DFT results

rutile plumbic oxide
functional: PET-MAD-S 1.6+D3(BJ) (machine-learned potential)
frequency of the lowest Γ-point optical mode (negative values denote imaginary frequencies): -25.78 cm^-1

Rh3Ga (space group Pm-3m)
functional: LDA
frequency of the lowest Γ-point optical mode (negative values denote imaginary frequencies): 143.0 cm^-1

W2NiAl3 (space group R-3m)
functional: EAM (force field)
remark: doubtful: it relaxed to a cell whose proportions differ from the given one's by over 8%
frequency of the lowest Γ-point optical mode (negative values denote imaginary frequencies): 69.01 cm^-1

Hf2ZrMoN4 (space group Pmmm)
functional: GGA-PBEsol
frequency of the lowest Γ-point optical mode (negative values denote imaginary frequencies): -93.71 cm^-1

GeSi3C6 (space group Cm)
functional: GGA-PBEsol
frequency of the lowest Γ-point optical mode (negative values denote imaginary frequencies): 145.6 cm^-1

Sr4SSe3 (space group Cmmm)
functional: r²SCAN
frequency of the lowest Γ-point optical mode (negative values denote imaginary frequencies): 72.59 cm^-1
ε∞ (isotropic average): 4.588
static refractive index n(0) averaged over directions: 2.142

Sc4RuIr3 (space group I4/mmm)
functional: PET-OMat-S (machine-learned potential)
frequency of the lowest Γ-point optical mode (negative values denote imaginary frequencies): 116.5 cm^-1

Au2HgSiS2Se2 (space group C2)
functional: GGA-PBEsol
frequency of the lowest Γ-point optical mode (negative values denote imaginary frequencies): 34.36 cm^-1
ε∞ (isotropic average): 9.974
static refractive index n(0) averaged over directions: 3.158

TaCu3 (space group Pm-3m), on the lattice of TaCo3
functional: EAM (force field)
frequency of the lowest Γ-point optical mode (negative values denote imaginary frequencies): 142.0 cm^-1

InScAl3N5 (space group R3m), -2.4% uniaxial strain along [0001]
functional: GGA-PBEsol
frequency of the lowest Γ-point optical mode (negative values denote imaginary frequencies): 66.43 cm^-1
ε∞ (isotropic average): 5.743
static refractive index n(0) averaged over directions: 2.397
extraordinary minus ordinary refractive index: -0.051

wurtzite manganese monotelluride (space group P6_3mc)
functional: r²SCAN
remark: not the ground state
frequency of the lowest Γ-point optical mode (negative values denote imaginary frequencies): 36.08 cm^-1

MgCu2SiSe4 (space group Pmn21), -2.4% uniaxial strain along [010]
functional: GGA-PBEsol
frequency of the lowest Γ-point optical mode (negative values denote imaginary frequencies): 40.48 cm^-1

Ca2NiPd (space group Fm-3m), on the lattice of Ca2PtPd
functional: HSEsol
remark: doubtful: the cells may be in different spin or electronic states, so their differences needn't come from the stated change
frequency of the lowest Γ-point optical mode (negative values denote imaginary frequencies): 75.30 cm^-1

Cu2GaAlO4 (space group P-6m2)
functional: PET-OMAD-S+D3(BJ) (machine-learned potential)
frequency of the lowest Γ-point optical mode (negative values denote imaginary frequencies): 30.18 cm^-1
Tr(κL)/3 at 300 K: 25.47 W/(m K)
κL (⊥ c, 300 K): 24.07 W/(m K)
κph ∥ c at 300 K: 28.27 W/(m K)
lattice thermal conductivity (κxx + κyy + κzz)/3 at 300 K with one isotope per element: 25.76 W/(m K)

Cu3Zr2TiN6 (space group C2/m)
functional: MACE-MPA-0 (machine-learned potential)
frequency of the lowest Γ-point optical mode (negative values denote imaginary frequencies): -60.88 cm^-1

BeHg3S2Se2 (space group Fmm2), +1% biaxial strain in the (001) plane
functional: r²SCAN
frequency of the lowest Γ-point optical mode (negative values denote imaginary frequencies): 22.15 cm^-1